Calculated properties

At the DFT (LDA) level, a P_{S} center in Cu2S (Cmcm, orthorhombic) (1 out of 8) (remark: doubtful: it includes the strain energy of another functional's geometry) shows a substitution energy of 0.79 eV.

According to PET-MAD-S 1.6+D3(BJ) (machine-learned potential), C substituting for N in InN (F-43m) (1 in 16) has a substitution energy of 3.11 eV.

At the rigid-ion Morse (force field) level, the (11-20) surface of ScAlO3 (R-3) (7.5 Å film) shows a surface energy σ of 2.05 J/m2.

At the DFT-PBEsol level, Nb2Se8I (I422, tetragonal) shows a volume of 25.8 Å^3/atom.

According to DFT-PBE, orthorhombic perovskite BaTiO3 (with -2.4% equibiaxial strain applied parallel to (001)) has a calculated widest band gap in the vicinity of the Fermi level of 2.050 eV and a calculated E_gap (HOMO-LUMO) of 2.050 eV. In the lab, unstrained BaTiO3 (perovskite, P4mm) shows a band gap of 3.22 eV.

At the DFT-r2SCAN level, LaGdPt2Bi2 (P-4m2, tetragonal) shows a calculated band gap Eg of 0.00 eV.

At the DFT-PBEsol level, a Pb_{Al} center in Sc2AlN3 (Cmc2_1, orthorhombic) (1 out of 6) shows a substitution energy of 6.04 eV.

According to DFT-r2SCAN, RuVCN (P3m1, trigonal) has a near-Fermi-level density of states (DOS, window half-width ≈ 0.4 eV) of 0.528 states/eV per atom.

According to EAM (force field), the (0 1 0) surface of ZrTa (Cmmm, orthorhombic) (slab thickness = 11.9 Å) has a surface energy σ of 1.58 J/m2.

According to DFT-PBEsol, a Cl_{O} center (site 1 of 4) in AlTaO4 (C2/m, monoclinic) (1 out of 24) has a cell length a of 12.19 Å, a b lattice parameter of 3.895 Å, a c lattice constant of 6.398 Å, a mean dopant-site bond length (CN = 3) of 2.468 Å and a volumetric strain based on volume per atom of 2.762 %.

According to DFT-PBE, a Sc_{Ca} center in cubic perovskite CaSnO3 (1 out of 8) has a cell length a of 4.073 Å, a mean dopant-site bond length (CN = 12) of 2.811 Å and a volumetric strain based on volume per atom of 0.683 %.

At the DFT-PBEsol level, Ba2SrHf2TiO9 (Cmmm, orthorhombic) shows a volume of 13.5 Å^3/atom.